First-principles data

| compound | symmetry | case | theory | remark | result | measured |
|---|---|---|---|---|---|---|
| Ag1 La3 Sn3 | C2/m, No. 12 | neutral Sn-site vacancy (V_{Sn}), Sn-rich growth conditions | PBEsol | - | formation energy E_f 2.29 eV | - |
| Co1 Ti1 | Pm3̄m, No. 221 | - | PBEsol | the magnetic order is undecided | net magnetic moment μ 0.36 Bohr magnetons per atom | - |
| Au3 Ga1 K3 | C2/m, No. 12 | - | r²SCAN | - | elastic shear modulus 11 GPa; Young's modulus 29 GPa | - |
| Mo1 Pb7 Sn8 Te16 | Fmm2, No. 42 | - | r2SCAN+rVV10 | - | net magnetic moment μ 0.12 Bohr magnetons per atom | - |
| Bi1 La3 Se6 | Pnnm, No. 58 | - | r2SCAN+rVV10 | - | incompressibility 64 GPa | - |
| Ag8 Au1 Cd3 Ge4 Se4 Te12 | Cm, No. 8 | - | r2SCAN+rVV10 | - | density 6.16 g cm⁻³; decomposition energy ΔEd (compound minus competing phases) 46 meV atom⁻¹; cohesive energy per atom 2.96 eV/atom; density of states at the Fermi energy 0.28 per eV per atom | - |
| Ba1 O5 Sr4 | C2/m, No. 12 | - | HSE06 | - | computed band-gap energy 4.40 eV | - |
| Ho1 In1 Sn1 | Cmcm, No. 63 | - | r2SCAN+rVV10 | - | incompressibility 67 GPa | - |
| C2 Ti3 Zr1 | P3̄m1, No. 164 | - | r²SCAN | the magnetic order is undecided | largest site-resolved magnetic moment 0.05 Bohr magnetons; saturation magnetization 0.06 T; spin polarization ratio at the Fermi energy (absolute value) 8 % | - |
| Al4 Sc1 Ta2 | I4/mmm, No. 139 | - | r²SCAN | - | average volume per atom 17.6 Å³/atom | - |
| Ni2VGa | Fm-3m | (111) surface, no spin | r²SCAN | - | WF 4.84 eV | - |
| MgFeSiO4 | Pnma | double counting: following, kelvin: 600 | PBEsol+DMFT at 600 K | - | proportion of states on the magnetic ions at the poorer edge of the DMFT band gap, defined as 0 if the gap is absent or set by a broad band 0.00 % | - |
| La1 Rh3 Si2 | Imma, No. 74 | - | r²SCAN | - | enthalpy of formation -1.12 eV/atom | - |
| Ag1 Ca1 F4 | I4/mcm, No. 140 | - | r²SCAN | - | incompressibility 81 GPa | - |
| As12 Be8 P4 Sn7 Ti1 | P1, No. 1 | (0 3 2) face | r²SCAN | may be polar | surface energy 0.91 J/m² | - |
| C1 N2 Pb1 | Pnma, No. 62 | - | r2SCAN+rVV10 | - | smallest principal effective mass of holes 0.43 m0; effective hole mass mh* along the direction of largest mass 2.37 m0; energy separation between the VBM and the opposite-spin valence band edge 0.00 eV; separation ΔE between the top valence band and the next lower band at the hole band edge 0.53 eV | - |
| Mg4Hf12N15H | I4/mmm | no spin | r²SCAN | - | density 11.23 g cm⁻³; cohesive energy per atom 6.60 eV/atom; density of states at the Fermi energy 0.184 per eV per atom | - |
| CsCl-type ScPt | - | - | r2SCAN+rVV10 | - | net magnetic moment μ 0.00 Bohr magnetons per atom | - |
| C3 Hg2 Ti5 | R3̄m, No. 166 | - | r²SCAN | - | average volume per atom 13.8 Å³/atom | - |
| As1 Zn1 Zr2 | P2₁/m, No. 11 | (0 1 1) face | RPA, on RPBE's structures | - | RPA adsorption energy of CO -2.52 eV | - |
| Al3 Mn4 Ti2 | P3̄m1, No. 164 | (101̄3) face | r²SCAN | - | WF 4.26 eV | - |
| Au2 Ge1 Hg1 Se2 Te2 | C2, No. 5 | - | r2SCAN+rVV10 | - | elastic shear modulus 11 GPa; Young's modulus 29 GPa | - |
| Au1 Hg1 K2 | P2₁/m, No. 11 | (1 0 2̄) face | r²SCAN | - | surface energy 0.24 J/m² | - |
| Hf3 N2 O3 | Cmcm, No. 63 | - | HSE06 | - | enthalpy of formation -2.82 eV/atom | - |
| BaPd2Zn3 | P6/mmm | (11-21) surface | r²SCAN | on (11−21), S next to Ba, H to Pd | H₂S dissociation barrier relative to the adsorbed molecule at the r2SCAN level 0.09 eV; ETS for H₂S dissociation in r2SCAN -0.465 eV | - |
| N4 Y1 Zr3 | R3̄m, No. 166 | neutral N-site vacancy (V_{N}), N-rich growth conditions | r²SCAN | - | formation energy E_f 3.64 eV | - |
| Si1 Ti1 | Cmcm, No. 63 | - | r²SCAN | - | average vacancy-set energy 2.16 eV | - |
| O3 Sr1 Zn2 | Immm, No. 71 | Na interstitial (Naᵢ) | a hydrogen-like model (on r2SCAN's band mass) | a hydrogen-like estimate | defect donor level below the conduction band edge 0.01 eV; energy separation between the deepest defect level and the nearest band edge 0.01 eV | - |
| spinel CoRh₂O₄ | - | - | HSE06 | - | net magnetic moment μ 0.00 Bohr magnetons per atom | - |
| Ca2 Ni3 Si5 | Ibam, No. 72 | - | r²SCAN | - | elastic shear modulus 62 GPa; Young's modulus 158 GPa | - |
| O5 Ti3 | C2/m, No. 12 | - | PBEsol | - | density 4.37 g cm⁻³; decomposition energy ΔEd (compound minus competing phases) 3 meV atom⁻¹; density of states at the Fermi energy 0.37 per eV per atom | density = 4.24 g/cm³ (monoclinic, X-ray density) |
| LaCuOTe | P4/nmm | - | r2SCAN+rVV10 | - | density 7.13 g cm⁻³; decomposition energy ΔEd (compound minus competing phases) 6 meV atom⁻¹; cohesive energy per atom 5.52 eV/atom | - |